With AMSET (on r2SCAN's bands), we obtain for Cd2SeS [Pna2_1] (wavelength: 405, thickness: 500, diameter: 20, bias: 1.2, gap: HSE06, bands: semilocal) a μe in the photodiode of 345.8 cm2/V·s and a photodiode hole mobility μh of 14.7 cm2/V·s. With TASK, we obtain for Ba2Ta2O7 [Cmcm] a calculated energy difference ΔEg between the smallest direct and fundamental band gaps in TASK of 0.00 eV.